K2Na2ThO4 (C2/m) / GGA-PBEsol / atomic volume 18.4 Å³ per atom
Hg3 Se2 Te3 Zn2 (#8) / GGA-PBEsol (remark: without LO-TO splitting) / highest-frequency Γ mode without LO–TO splitting 199 1/cm
Bi2 Cd1 Sn1 (#122), neutral Sn vacancy (VSn), 32-atom cell, from the pure elements / r2SCAN+rVV10 (remark: doubtful: it includes the strain energy of another functional's geometry) / ΔEf 1.58 eV
cubic titanium trialuminide, Zn replacing Al (ZnAl), 1 in 24 / r2SCAN meta-GGA / cell length a 3.951 Å / average of the 12 shortest interatomic distances from the doping site 2.788 Å / relative change in volume per atom -0.376 %
Hf1 O8 Si1 Ti1 Zr1 (#82) / GGA-PBEsol / transverse elastic wave velocity in the polycrystal 2.577 km s⁻¹ / Debye temperature ΘD from the average sound velocity 402.1 K
Cu1 Mn3 S8 Sn2 (#160) / r2SCAN meta-GGA (remark: doubtful: it relaxed to a cell whose proportions differ from the given one's by over 8%) / DOS within ~0.4 eV of EF 0.317 states/eV per atom / spin polarisation near the Fermi level 66.32 % / largest local magnetic moment (spin contribution) 4.219 Bohr magnetons
Ga1 In2 P2 Sb1 (#8), (010)-oriented surface, 6.3 Å film / optB88-vdW / valence band maximum below the vacuum level 5.15 eV
S2 Se2 Sn1 Zr1 (#12), 2D form, 1 layer / HSE06+D3 / CBM depth below vacuum 6.03 eV
AgCu2Al4 (I4mm) / PET-MAD-S 1.6 (machine-learned potential) / formation energy -0.06 eV/atom
Pt3 S2 Se2 Te2 (#156), N replacing S (NS) (site 2 of 2), 1 in 8 / optB88-vdW (remark: doubtful: it includes the strain energy of another functional's geometry) / ΔE_sub 3.37 eV
Ge1 Sn1 (#115), Sb replacing Ge (SbGe) (next to 2 Ge and 2 Sn), 1 in 16 / DFT-LDA / ΔE_sub 0.26 eV
Ac1 C1 F1 N2 (#11), (010)-oriented surface, 10.3 Å film / r2SCAN+SOC / valence band maximum below the vacuum level 4.63 eV
In2 Pd8 Zn1, film, in (110) orientation,, about 12 Å thick (on the ordered crystal's own axes), with Tl for the outermost In / HSE06 hybrid DFT / work function 4.35 eV
CaNi4O8 (R-3m), Te substituting for Ni (site 1 of 2), 1 in 8 / PBEsol+DMFT / largest long-lived d-shell local moment in the paramagnetic state 1.775 Bohr magnetons / largest instantaneous d-shell magnetic moment 1.843 Bohr magnetons
S3 Te1 W2 (#10) / r2SCAN+D3(BJ) / mass per unit volume 8.276 g cm⁻³ / mean distance to the closest neighbouring atom 2.453 Å / cell length a 5.602 Å / b-axis lattice constant 3.258 Å / unit-cell parameter c 13.02 Å / β (conventional cell) 92.43 deg
Pd5SnSe2 (I4/mmm) / r2SCAN+D3(BJ) / cell length a 3.977 Å / unit-cell parameter c 18.05 Å / mass per unit volume 9.411 g cm⁻³ / mean distance to the closest neighbouring atom 2.574 Å / average layer-to-layer distance 9.024 Å
Ba1 Ga2 Pd2 Y1 (#164), (11-20)-oriented surface, 9.0 Å film / GGA-PBEsol / DOS within ~0.2 eV of EF 0.779 states/eV per atom
Al3 Ca1 Ga3 Ir1 (#99) / GGA-PBEsol / calculated band-gap energy 0.00 eV
Au2 Gd1 In1 (#225), (110)-oriented surface, 4.9 Å film / GGA-PBEsol (remark: doubtful) / spin polarisation near the Fermi level -18.87 %
Ba1 Ge1 Rh1 Sr1 (#160), (11-20)-oriented surface, 8.6 Å film / mBEEF (remark: doubtful: it includes the strain energy of another functional's geometry) / E_surf 0.54 J/m2
C2 Hf4 In1 Zn1 (#187) / r2SCAN meta-GGA / DOS within ~0.4 eV of EF 0.441 states/eV per atom
C5 Mo1 Si2 Ta2 (#156), Nb replacing Ta (NbTa) (site 1 of 2), 25% Nb / TPSS / DOS within ~0.4 eV of EF 0.431 states/eV per atom
Rh2AgGa2 (P4/mbm), (100) surface, 3.5 Å film / HSE06 hybrid DFT / calculated band-gap energy 0.00 eV
Cd2 Hg1 Se1 Te2 (#36), (010)-oriented surface, 11.7 Å film / HSE12 / CBM depth below vacuum 4.00 eV
Al5 Co1 Mn4 (#123), (110)-oriented surface, 5.8 Å film / r2SCAN meta-GGA / net magnetization 1.46 Bohr magnetons per atom
ScHfTe4 (P2/m), sheet, 2 layers / r2SCAN meta-GGA / work function 5.63 eV
Nb2V3Al (R-3m), Hf substituting for V, 1 in 12 / PET-OMAD-S (machine-learned potential) / ΔE_sub 0.92 eV
Al1 As2 In1 (#38), Si replacing As (SiAs) (next to 1 As), 1 in 18 / HSE06 hybrid DFT / ΔE_sub 0.35 eV
Hf2 Ni2 Si3 Zr1 (#12), Ag replacing Ni (AgNi) (site 1 of 2), 1 in 12 / GGA-PBEsol / ΔE_sub 1.81 eV
In2 Rh1 (#140), (101)-oriented surface, 8.6 Å film / HSE06 hybrid DFT / calculated band-gap energy 0.00 eV
H6AlO4I (C2/c), Ga substituting for Al, 1 in 4 / DFT-LDA (remark: doubtful: it includes the strain energy of another functional's geometry) / ΔE_sub 3.35 eV
NbRh3Co3Al (Amm2) / GGA-PBEsol / atomic volume 12.7 Å³ per atom